Relaxed structures from a DFT study of these cases:
- a Ga dangling bond (backed by three N) with added Cl near the interface of SiO2 on GaN(1-100)
- a Ga dangling bond (backed by three N) near the interface of SiO2 on GaN(1-100)

They can include metastable forms and reference structures, such as a clean host or a free molecule. Learned potentials proposed many of the starting structures, and made any amorphous part.

A periodic cell (ClGa80H3N80O70Si35, charge +1, net moment 1 μB), relaxed in r2SCAN:
269
Lattice="12.7344 0 0 0 10.3688 0 -0.7418 0.9081 25.2844" pbc="T T T"
N 10.894 4.718 0.413
Ga 10.9 2.745 0.588
N 4.562 4.845 0.595
Ga 1.379 8.041 0.649
N 10.85 9.903 0.647
N 1.465 10.026 0.608
Ga 1.396 2.792 0.665
N 7.712 4.611 0.686
N 1.384 4.745 0.657
Ga 7.733 8.024 0.681
Ga 10.923 7.951 0.659
Ga 4.587 2.886 0.781
Ga 4.545 8.072 0.815
N 4.621 10.021 0.826
Ga 7.729 2.701 0.93
N 7.699 9.994 0.897
Ga 12.516 0.241 1.49
Ga 9.331 5.369 1.529
Ga 12.473 5.425 1.463
N 12.507 2.189 1.564
Ga 6.161 5.426 1.627
Ga 2.959 5.475 1.573
N 9.331 7.316 1.622
N 12.529 7.375 1.606
Ga 9.344 0.217 1.718
Ga 2.985 0.285 1.689
N 2.975 2.234 1.669
N 9.401 2.159 1.717
N 2.917 7.415 1.681
N 6.157 7.37 1.678
Ga 6.147 0.27 1.828
N 6.106 2.208 1.816
N 12.485 4.777 3.34
Ga 12.494 2.816 3.401
N 2.95 4.802 3.418
N 9.331 4.769 3.4
Ga 12.506 8.003 3.429
N 12.508 9.966 3.372
Ga 2.948 2.848 3.486
Ga 9.357 2.818 3.507
N 6.132 4.796 3.473
Ga 2.922 8.017 3.502
Ga 6.143 7.993 3.511
Ga 9.331 7.967 3.454
N 9.334 9.923 3.52
N 2.946 9.974 3.497
Ga 6.132 2.847 3.589
N 6.131 9.942 3.602
Ga 1.329 5.418 4.317
Ga 10.922 5.411 4.324
Ga 1.33 0.24 4.359
Ga 4.521 0.237 4.444
Ga 7.752 0.219 4.439
Ga 10.943 0.215 4.372
N 1.339 2.194 4.369
N 4.519 2.191 4.442
N 7.758 2.176 4.433
N 10.945 2.17 4.403
Ga 4.526 5.433 4.373
Ga 7.752 5.413 4.359
N 1.332 7.368 4.41
N 4.522 7.376 4.415
N 7.745 7.356 4.411
N 10.931 7.359 4.389
Ga 1.329 2.818 6.201
Ga 7.745 2.814 6.25
Ga 10.912 2.813 6.222
N 1.324 4.773 6.174
N 4.528 4.777 6.218
N 7.742 4.766 6.2
N 10.901 4.767 6.176
Ga 1.329 8.002 6.237
Ga 4.514 8.001 6.248
Ga 7.732 7.995 6.24
Ga 10.916 7.995 6.224
N 10.916 9.947 6.22
N 1.328 9.956 6.206
Ga 4.524 2.823 6.252
N 4.51 9.95 6.266
N 7.73 9.945 6.267
N 2.918 2.174 7.133
N 6.136 2.171 7.142
Ga 2.913 5.411 7.095
Ga 6.148 5.408 7.094
Ga 9.327 5.403 7.126
Ga 12.471 5.409 7.111
N 6.119 7.356 7.145
Ga 2.907 10.588 7.14
Ga 6.12 10.585 7.138
Ga 9.329 10.586 7.147
Ga 12.489 10.585 7.148
N 9.331 2.173 7.178
N 12.489 2.171 7.153
N 2.913 7.36 7.182
N 9.33 7.354 7.158
N 12.493 7.36 7.2
Ga 2.919 2.807 8.945
N 2.903 4.769 8.944
N 6.166 4.758 8.928
Ga 6.141 2.806 8.959
Ga 9.313 2.81 9.01
Ga 12.464 2.806 8.971
N 9.32 4.758 8.971
N 12.438 4.762 8.956
Ga -0.252 7.995 9.045
Ga 2.896 7.991 9.025
Ga 6.107 7.991 8.973
Ga 9.32 7.995 8.985
N -0.264 9.942 8.993
N 2.894 9.934 8.976
N 6.102 9.936 8.969
N 9.305 9.949 8.986
Ga 4.561 5.413 9.747
N 4.529 2.135 9.833
Ga 1.279 5.43 9.818
N 1.336 2.135 9.858
N 7.705 2.178 9.941
Ga 7.745 5.382 9.897
Ga 10.869 5.394 9.942
N 7.71 7.334 9.861
N 4.502 7.358 9.931
Ga 1.32 10.542 9.92
Ga 4.499 10.552 9.858
Ga 7.691 10.592 9.864
Ga 10.886 10.589 9.913
N 10.899 2.181 9.96
N 10.894 7.348 9.973
N 1.33 7.371 10.064
N 4.595 4.71 11.534
Ga 1.309 2.805 11.626
Ga 4.572 2.774 11.618
N 1.232 4.749 11.639
Ga 7.686 7.999 11.651
N 4.447 9.945 11.704
N 7.653 9.948 11.67
N 10.873 9.944 11.732
Ga 7.699 2.799 11.791
Ga 10.9 2.834 11.796
N 7.773 4.738 11.755
N 10.842 4.782 11.803
Ga 4.491 7.989 11.789
Ga 10.864 7.996 11.8
N 1.322 9.933 11.787
Ga 1.317 7.982 11.997
Ga 2.93 5.323 12.164
N 2.946 2.304 12.582
Ga 6.136 5.345 12.55
N 6.13 7.282 12.585
Ga 9.253 10.545 12.622
N 6.066 2.113 12.733
N 9.302 2.116 12.663
N -0.183 2.155 12.671
Ga -0.301 5.409 12.72
N 9.218 7.386 12.672
Ga -0.293 10.55 12.72
Ga 6.077 10.51 12.651
Ga 2.91 10.638 12.658
Ga 9.283 5.409 12.848
N 2.979 7.132 12.864
N -0.323 7.346 12.955
H 9.302 2.402 13.645
O 3.167 4.771 14.002
O 6.069 4.446 14.13
O 5.863 9.443 14.105
Si 2.974 3.076 14.164
O -0.275 4.438 14.245
O 8.983 9.724 14.201
Si 0.026 2.871 14.271
Si 5.832 2.879 14.327
Si 6.145 7.881 14.254
Si 9.051 8.127 14.287
O 12.243 9.667 14.288
Si 3.42 6.451 14.487
O 9.371 5.016 14.638
Si 12.002 8.117 14.582
Cl 2.739 9.922 14.684
O 1.568 2.707 14.814
O 4.309 2.59 14.878
O 4.901 6.984 14.865
O 7.624 7.546 14.877
O 10.459 7.714 14.966
O 11.757 1.965 15.133
O 6.749 2.175 15.41
O 2.548 6.38 15.806
O 0.062 7.601 15.879
Si 9.354 4.729 16.235
O 5.449 9.702 16.457
O 10.419 3.574 16.622
Si 11.441 2.354 16.672
O 7.915 4.119 16.666
Si 7.37 2.617 16.842
O 8.466 1.468 17.023
O 0.1 2.859 17.292
O 9.656 5.933 17.282
Si 2.765 6.583 17.426
O 10.924 1.065 17.505
Si 0.11 7.808 17.5
O 3.699 7.877 17.512
Si 4.261 9.384 17.535
O 3.008 10.418 17.539
O 0.563 9.334 17.786
O 1.284 6.809 18.026
O 6.416 2.599 18.119
O 3.488 5.314 18.123
Si 9.46 1.096 18.215
O 11.458 7.502 18.257
Si 1.719 10.194 18.514
Si 10.124 6.656 18.657
Si 0.553 2.681 18.831
O 5.195 9.507 18.822
O 9.003 10.098 18.877
O 1.116 1.198 19.055
O 1.682 3.758 19.103
O 4.195 2.922 19.206
O 8.898 7.589 19.173
O 9.492 2.287 19.318
Si 3.199 4.186 19.275
Si 5.739 2.591 19.574
O 12.043 2.992 19.789
O 2.311 9.391 19.757
O 10.493 5.706 19.941
Si 8.619 8.97 19.962
O 5.933 1.167 20.3
Si 5.707 9.941 20.279
Si 10.675 2.443 20.427
O 7.103 9.155 20.508
O 6.385 3.644 20.614
O 3.39 7.3 20.74
O 3.357 4.734 20.771
O 10.981 0.954 20.958
Si 3.072 8.844 21.046
O 8.243 5.415 21.174
O 5.603 6.049 21.247
O 9.586 9.093 21.247
Si 9.838 5.146 21.327
O 4.505 9.578 21.314
O 10.157 3.559 21.466
Si 6.746 4.926 21.515
Si 3.992 6.015 21.473
O -0.623 8.969 21.791
Si 10.82 9.959 21.815
O 2.039 8.944 22.248
O 10.414 5.806 22.722
Si 0.583 9.21 22.863
O 3.508 5.923 23.028
O 6.7 4.707 23.13
O 0.357 10.812 23.132
O 10.587 10.477 23.319
O 2.647 0.874 23.835
O 8.231 11.048 23.819
O 8.283 6.603 23.934
O 5.445 11.08 23.887
Si 9.89 6.492 24.102
O 5.644 6.844 24.148
Si 6.905 5.862 24.24
O 0.496 8.365 24.228
Si 9.758 1.056 24.286
Si 1.113 1.267 24.264
Si 4.046 6.666 24.347
O 10.089 2.623 24.359
O 0.789 2.828 24.355
O 10.422 7.963 24.373
Si 6.877 1.182 24.536
Si 4.043 1.303 24.491
O 4.074 2.9 24.526
O 3.484 8.142 24.525
H 7.058 8.742 24.458
O 6.968 2.757 24.644
H 0.666 6.007 24.979

A periodic cell (ClGa80H3N80O70Si35, charge +2), relaxed in HSE06:
269
Lattice="12.7344 0 0 0 10.3688 0 -0.7418 0.9081 25.2844" pbc="T T T"
N 10.897 4.705 0.428
Ga 10.905 2.73 0.597
N 4.568 4.835 0.635
Ga 1.385 8.041 0.629
N 1.463 10.03 0.618
Ga 1.401 2.791 0.69
N 7.713 4.603 0.709
N 1.392 4.742 0.676
Ga 10.928 7.939 0.665
Ga 7.735 8.017 0.697
N 10.852 9.891 0.654
Ga 4.59 2.875 0.803
Ga 4.548 8.061 0.822
N 4.619 10.011 0.84
Ga 7.73 2.689 0.938
N 7.696 9.988 0.911
Ga 12.517 0.235 1.498
Ga 9.337 5.359 1.539
Ga 12.48 5.42 1.47
N 12.509 2.182 1.579
Ga 6.168 5.419 1.648
Ga 2.963 5.473 1.592
N 9.337 7.307 1.632
N 12.541 7.37 1.605
Ga 9.346 0.207 1.722
Ga 2.985 0.277 1.698
N 9.403 2.15 1.726
N 2.979 2.226 1.689
N 2.915 7.413 1.685
N 6.158 7.363 1.692
Ga 6.146 0.263 1.838
N 6.111 2.2 1.834
Ga 12.506 2.811 3.411
N 2.964 4.797 3.438
N 9.346 4.762 3.414
N 12.5 4.773 3.352
Ga 12.523 7.996 3.428
N 12.522 9.96 3.385
Ga 2.962 2.842 3.5
Ga 9.369 2.81 3.513
N 6.148 4.789 3.494
Ga 2.933 8.012 3.504
Ga 6.155 7.987 3.52
Ga 9.345 7.96 3.46
N 9.349 9.917 3.53
N 2.959 9.969 3.511
Ga 6.146 2.84 3.601
N 6.144 9.936 3.617
Ga 1.344 5.413 4.325
Ga 10.939 5.405 4.329
Ga 1.345 0.234 4.368
Ga 7.767 0.212 4.445
Ga 10.958 0.208 4.377
N 1.351 2.189 4.385
N 7.773 2.17 4.446
N 10.958 2.164 4.414
Ga 4.541 5.427 4.384
Ga 7.769 5.407 4.368
N 1.347 7.364 4.42
N 4.534 7.371 4.426
N 7.76 7.35 4.42
N 10.949 7.354 4.395
Ga 4.535 0.231 4.452
N 4.533 2.185 4.458
Ga 1.353 2.814 6.208
Ga 10.936 2.808 6.226
N 1.35 4.769 6.19
N 4.551 4.773 6.234
N 7.766 4.761 6.215
N 10.928 4.763 6.188
Ga 1.355 7.998 6.241
Ga 7.756 7.99 6.242
Ga 10.942 7.99 6.223
N 10.946 9.943 6.234
N 1.356 9.953 6.226
Ga 4.547 2.819 6.26
Ga 7.768 2.808 6.255
Ga 4.537 7.996 6.252
N 4.535 9.946 6.283
N 7.756 9.94 6.281
Ga 2.938 5.409 7.101
Ga 6.172 5.404 7.099
Ga 9.353 5.399 7.127
Ga 12.498 5.406 7.114
Ga 6.146 10.581 7.143
N 2.943 2.171 7.15
N 6.159 2.167 7.155
N 9.355 2.168 7.187
N 12.514 2.167 7.166
N 2.938 7.359 7.197
N 6.142 7.353 7.155
N 9.357 7.351 7.162
N 12.521 7.357 7.209
Ga 2.936 10.586 7.15
Ga 9.358 10.582 7.151
Ga 12.518 10.582 7.156
N 6.193 4.757 8.943
Ga -0.238 2.805 8.973
Ga 2.953 2.808 8.952
Ga 6.174 2.805 8.961
Ga 9.346 2.808 9.008
N -0.256 4.762 8.968
N 2.937 4.77 8.96
N 9.354 4.756 8.978
Ga -0.217 7.992 9.044
Ga 2.934 7.99 9.029
Ga 6.144 7.986 8.973
Ga 9.355 7.992 8.978
N -0.218 9.941 9.021
N 2.939 9.936 9.006
N 6.138 9.933 8.986
N 9.348 9.948 8.999
Ga 1.317 5.43 9.823
Ga 4.591 5.413 9.754
N 1.371 2.137 9.877
N 4.561 2.135 9.853
N 7.738 2.179 9.946
Ga 7.779 5.38 9.893
Ga 10.905 5.394 9.934
N 7.747 7.331 9.86
N 4.535 7.361 9.948
Ga 1.365 10.548 9.927
Ga 4.549 10.553 9.868
Ga 7.732 10.594 9.861
Ga 10.926 10.589 9.92
N 10.934 2.179 9.967
N 10.931 7.348 9.972
N 1.37 7.375 10.079
Ga 1.334 2.825 11.629
Ga 4.622 2.791 11.623
N 4.622 4.72 11.553
Ga 7.737 8.001 11.639
N 1.281 4.761 11.655
N 7.703 9.948 11.666
Ga 7.741 2.799 11.787
Ga 10.932 2.838 11.79
N 7.81 4.737 11.759
N 10.885 4.783 11.798
Ga 4.54 7.974 11.796
Ga 10.907 7.992 11.788
N 4.51 9.94 11.758
N 10.932 9.943 11.754
N 1.401 9.935 11.851
Ga 1.36 7.967 11.991
Ga 2.968 5.34 12.191
Ga 6.178 5.338 12.549
N 2.981 2.311 12.597
N 6.183 7.276 12.578
Ga 9.296 10.55 12.614
Ga 2.983 10.702 12.578
N 6.103 2.11 12.739
N 9.34 2.117 12.659
N -0.147 2.16 12.677
Ga -0.268 5.403 12.718
N 9.266 7.395 12.661
Ga 6.161 10.505 12.682
Ga -0.253 10.56 12.73
Ga 9.327 5.418 12.827
N 3.033 7.147 12.906
N -0.276 7.342 12.935
H 9.341 2.398 13.64
O 3.192 4.782 14.042
O 6.063 4.439 14.127
O 6.011 9.436 14.145
Si 2.998 3.096 14.179
O -0.211 4.438 14.245
Si 6.233 7.864 14.234
O 9.025 9.734 14.193
Si 0.06 2.872 14.275
Si 5.848 2.873 14.324
Si 9.109 8.14 14.268
O -0.228 9.634 14.297
Si 3.494 6.451 14.519
O 9.47 5.052 14.61
Si 12.088 8.105 14.556
O 1.603 2.687 14.819
O 4.322 2.567 14.873
O 4.976 6.999 14.871
O 7.702 7.526 14.869
O 10.535 7.784 14.928
Cl 2.74 9.912 14.992
O 11.806 1.957 15.136
O 6.724 2.154 15.423
O 4.169 9.852 15.813
O 2.649 6.446 15.852
O 0.087 7.521 15.854
Si 9.399 4.731 16.192
O 7.947 4.124 16.536
O 10.457 3.575 16.588
Si 11.453 2.339 16.671
Si 7.366 2.663 16.824
O 8.403 1.474 17.042
O 9.643 5.906 17.271
O 0.101 2.779 17.352
O 10.879 1.058 17.456
Si 2.742 6.618 17.488
Si 0.043 7.768 17.471
Si 3.953 9.522 17.462
O 3.623 7.962 17.659
O 0.37 9.338 17.697
O 2.735 10.517 17.777
O 1.241 6.821 18.016
O 6.413 2.797 18.086
Si 9.436 1.092 18.193
O 3.416 5.344 18.2
O 11.424 7.431 18.245
O 5.293 9.837 18.263
Si 1.406 10.138 18.635
Si 10.087 6.612 18.658
O 9.036 10.06 18.799
Si 0.462 2.641 18.923
O 1.673 3.632 19.144
O 8.873 7.562 19.142
O 4.202 2.972 19.21
O 0.823 1.108 19.264
O 9.452 2.274 19.296
Si 3.149 4.175 19.325
Si 5.751 2.656 19.542
O 1.92 9.113 19.732
O 11.947 3.072 19.819
Si 8.569 8.962 19.874
Si 5.65 9.988 19.868
O 10.435 5.684 19.953
O 5.962 1.173 20.119
O 6.979 9.122 20.186
Si 10.592 2.461 20.442
O 6.382 3.625 20.661
O 4.342 9.603 20.745
O 3.262 4.707 20.827
O 3.298 7.26 20.848
Si 2.931 8.81 20.937
O 10.911 0.978 20.965
O 8.183 5.462 21.185
O 9.477 9.139 21.204
Si 9.768 5.151 21.344
O 5.523 6.002 21.275
O 10.028 3.555 21.473
Si 6.708 4.927 21.547
Si 3.922 5.97 21.542
O 12.073 9.021 21.771
Si 10.745 9.967 21.795
O 2.047 9.103 22.225
O 10.373 5.792 22.73
Si 0.56 9.28 22.836
O 3.482 5.863 23.1
O 0.316 10.868 23.144
O 6.699 4.711 23.158
O 10.536 10.452 23.31
O 8.214 11.042 23.839
O 2.63 0.887 23.86
O 5.427 11.068 23.901
O 8.277 6.607 23.972
Si 9.883 6.478 24.122
O 5.632 6.83 24.171
O 0.506 8.414 24.188
Si 9.743 1.042 24.296
Si 1.101 1.287 24.28
Si 6.902 5.863 24.269
O 10.087 2.604 24.374
O 0.789 2.846 24.378
Si 4.04 6.641 24.388
O 10.435 7.937 24.389
Si 6.86 1.171 24.549
Si 4.031 1.299 24.511
O 3.475 8.114 24.543
H 7.045 8.736 24.468
O 4.073 2.892 24.551
O 6.947 2.745 24.656
H 0.68 5.987 24.995

A periodic cell (ClGa80H3N80O70Si35, charge +1, net moment 1 μB), relaxed in HSE06:
269
Lattice="12.7344 0 0 0 10.3688 0 -0.7418 0.9081 25.2844" pbc="T T T"
N 10.895 4.703 0.421
Ga 10.903 2.729 0.596
N 4.573 4.834 0.636
Ga 1.391 8.047 0.612
N 1.46 10.037 0.608
Ga 1.402 2.796 0.69
N 7.715 4.61 0.703
N 1.394 4.748 0.675
Ga 10.931 7.936 0.655
Ga 7.735 8.017 0.697
N 10.849 9.89 0.653
Ga 4.591 2.877 0.805
Ga 4.549 8.054 0.802
N 4.619 10.01 0.831
Ga 7.729 2.695 0.94
N 7.694 9.985 0.908
Ga 12.517 0.24 1.498
Ga 9.338 5.363 1.543
Ga 12.481 5.425 1.47
N 12.509 2.189 1.577
Ga 2.966 5.48 1.594
N 9.341 7.311 1.627
N 12.548 7.378 1.592
Ga 9.343 0.212 1.722
Ga 2.985 0.282 1.692
N 2.979 2.232 1.688
N 9.401 2.156 1.726
Ga 6.17 5.424 1.651
N 2.919 7.421 1.675
N 6.156 7.367 1.687
Ga 6.144 0.266 1.836
N 6.111 2.205 1.835
Ga 12.506 2.824 3.413
N 2.967 4.811 3.437
N 9.344 4.775 3.419
N 12.501 4.787 3.352
Ga 12.527 8.008 3.423
N 12.523 9.973 3.379
Ga 9.367 2.822 3.517
Ga 2.963 2.855 3.502
N 6.148 4.801 3.495
Ga 2.938 8.025 3.499
Ga 6.153 7.999 3.52
Ga 9.346 7.971 3.461
N 9.345 9.93 3.527
N 2.961 9.983 3.503
Ga 6.144 2.852 3.605
N 6.142 9.948 3.612
Ga 1.347 5.43 4.334
Ga 10.941 5.42 4.34
Ga 7.763 0.228 4.448
Ga 10.957 0.225 4.375
Ga 1.348 0.251 4.367
N 1.352 2.207 4.381
N 7.77 2.187 4.448
N 10.956 2.182 4.411
Ga 4.543 5.443 4.396
Ga 7.764 5.422 4.383
N 1.352 7.382 4.414
N 4.535 7.388 4.426
N 7.758 7.367 4.419
N 10.952 7.37 4.388
Ga 4.534 0.248 4.455
N 4.532 2.203 4.46
Ga 1.356 2.839 6.212
Ga 10.933 2.832 6.229
N 1.357 4.795 6.192
N 4.551 4.798 6.24
N 7.755 4.787 6.23
N 10.93 4.788 6.198
Ga 1.363 8.021 6.243
Ga 7.751 8.011 6.248
Ga 10.947 8.01 6.224
N 1.361 9.977 6.216
N 10.941 9.965 6.223
Ga 4.545 2.845 6.269
Ga 7.759 2.833 6.264
Ga 4.539 8.019 6.26
N 4.537 9.97 6.279
N 7.748 9.963 6.276
Ga 2.943 5.436 7.127
Ga 6.159 5.429 7.14
Ga 9.349 5.423 7.141
Ga 12.509 5.43 7.135
Ga 9.352 10.608 7.146
Ga 12.517 10.61 7.144
N 2.942 2.2 7.151
N 6.154 2.198 7.167
N 9.349 2.195 7.18
N 12.513 2.196 7.155
N -0.207 7.382 7.201
N 2.944 7.389 7.204
N 6.14 7.38 7.166
N 9.358 7.375 7.152
Ga 2.939 10.614 7.155
Ga 6.142 10.609 7.155
Ga -0.236 2.844 8.97
Ga 2.95 2.845 8.962
Ga 6.159 2.845 8.985
Ga 9.333 2.839 9.009
N -0.23 4.8 8.987
N 2.945 4.802 8.97
N 6.164 4.797 8.987
N 9.344 4.788 8.99
Ga -0.198 8.02 9.042
Ga 2.946 8.029 9.048
Ga 6.139 8.016 8.994
Ga 9.359 8.019 8.973
N -0.221 9.969 8.986
N 2.943 9.977 9.001
N 6.133 9.968 8.99
N 9.337 9.975 8.983
N 1.359 2.186 9.867
N 4.554 2.189 9.874
N 10.924 2.208 9.935
Ga 4.555 5.445 9.855
Ga 7.763 5.409 9.924
Ga 10.916 5.42 9.936
Ga 1.357 5.462 9.89
N 7.756 7.362 9.856
N 10.941 7.374 9.944
Ga 1.352 10.593 9.907
Ga 4.547 10.601 9.89
Ga 7.729 10.629 9.867
Ga 10.924 10.619 9.889
N 7.731 2.215 9.951
N 4.54 7.399 9.979
N 1.389 7.41 10.08
Ga 1.348 2.892 11.632
Ga 7.77 8.035 11.634
Ga 4.562 2.86 11.661
N 1.348 4.847 11.709
N 4.56 4.808 11.664
N 7.705 9.981 11.671
N 10.923 9.963 11.702
Ga 7.711 2.838 11.806
Ga 10.921 2.862 11.764
N 7.784 4.778 11.79
N 10.894 4.807 11.793
Ga 4.578 8.015 11.832
Ga 10.937 8.015 11.758
N 1.357 9.947 11.767
N 4.516 9.964 11.753
Ga 1.381 8.013 11.995
N 2.938 2.244 12.536
Ga 2.941 10.68 12.549
N 9.329 2.149 12.639
N -0.179 2.17 12.618
Ga 2.978 5.423 12.602
Ga 6.149 5.374 12.638
N 6.244 7.332 12.6
N 9.31 7.423 12.644
Ga 9.311 10.585 12.589
N 6.082 2.142 12.729
Ga -0.235 5.393 12.73
Ga -0.261 10.572 12.679
Ga 6.146 10.553 12.677
Ga 9.334 5.44 12.815
N -0.256 7.345 12.901
N 3.108 7.372 13.097
H 9.358 2.426 13.62
O 2.918 4.505 14.131
Si 0.004 2.812 14.241
Si 2.895 2.928 14.169
O -0.219 4.387 14.242
O 5.994 4.412 14.172
Si 6.372 7.952 14.242
Si 9.205 8.175 14.25
O 6.058 9.517 14.182
O -0.367 9.642 14.245
O 9.145 9.767 14.18
Si 5.759 2.848 14.335
Si 12.108 8.088 14.507
O 9.455 5.029 14.59
Cl 2.413 10.233 14.732
O 1.492 2.413 14.785
O 4.26 2.388 14.819
Si 3.652 7.396 14.844
O 5.225 7.031 14.934
O 7.818 7.597 14.884
O 10.581 7.725 14.94
O 11.654 1.954 15.061
O 6.648 2.15 15.449
O 0.165 7.442 15.747
O 3.836 8.863 15.699
O 2.829 6.455 15.837
Si 9.36 4.715 16.166
O 7.903 4.124 16.503
Si 11.369 2.304 16.613
O 10.4 3.561 16.61
Si 7.269 2.7 16.834
O 8.246 1.478 17.146
O 0.045 2.696 17.277
O 9.596 5.881 17.254
O 10.77 1.035 17.402
Si 0.093 7.603 17.373
Si 3.964 9.122 17.373
Si 2.782 6.386 17.472
O 0.412 9.173 17.601
O 2.826 10.228 17.637
O 1.25 6.605 17.916
O 3.687 7.646 17.949
O 6.301 2.957 18.08
O 3.405 5.06 18.125
O 5.333 9.602 18.068
Si 9.362 1.081 18.203
O 11.479 7.289 18.17
Si 1.468 9.97 18.506
Si 10.116 6.545 18.627
Si 0.45 2.494 18.826
O 9.026 10.035 18.819
O 0.881 0.964 19.074
O 1.651 3.465 19.134
O 8.947 7.527 19.14
O 9.427 2.244 19.325
Si 3.113 4.019 19.348
O 4.164 2.809 19.397
Si 5.751 2.571 19.54
O 1.895 8.983 19.677
Si 5.666 9.858 19.672
O 11.964 2.913 19.765
O 6.066 1.033 19.864
O 10.445 5.617 19.933
Si 8.576 8.907 19.864
O 6.966 8.99 20.107
Si 10.602 2.393 20.433
O 4.332 9.585 20.561
O 6.402 3.433 20.746
O 3.145 4.706 20.793
O 3.353 7.252 20.942
Si 2.943 8.786 20.875
O 10.889 0.911 20.966
O 8.181 5.335 21.154
O 5.498 5.828 21.233
O 9.449 9.091 21.224
Si 9.78 5.09 21.326
O 10.107 3.509 21.479
Si 3.904 5.892 21.542
Si 6.712 4.797 21.551
O 12.072 8.996 21.782
Si 10.726 9.915 21.808
O 2.064 9.172 22.152
O 10.353 5.769 22.713
Si 0.586 9.3 22.804
O 3.496 5.782 23.112
O 0.314 10.883 23.125
O 6.725 4.683 23.171
O 10.528 10.425 23.32
O 8.211 11.042 23.835
O 2.627 0.896 23.855
O 5.425 11.071 23.895
O 8.277 6.612 23.959
Si 9.882 6.466 24.109
O 5.633 6.811 24.137
O 0.559 8.436 24.161
Si 9.742 1.035 24.295
Si 1.096 1.295 24.271
Si 6.908 5.857 24.259
O 10.087 2.597 24.372
O 0.787 2.855 24.374
Si 4.043 6.614 24.375
O 10.449 7.921 24.38
Si 6.858 1.167 24.549
Si 4.03 1.302 24.507
O 3.479 8.09 24.524
H 7.033 8.731 24.468
O 4.076 2.894 24.551
O 6.946 2.739 24.665
H 0.684 5.99 24.994
